Calculated properties

DFT (PBEsol) predicts that the (11-20) face of Mg4S3Te [#156] (8.3 Å film) has an electron affinity of 3.3 eV.
PBE0@PBE predicts that a neutral O vacancy (next to 2 Hf) in HfZrO4 [P-4m2] (24-atom cell) has a calculated widest gap near the Fermi level of 3.662 eV and a calculated gap between filled and empty levels of 2.896 eV.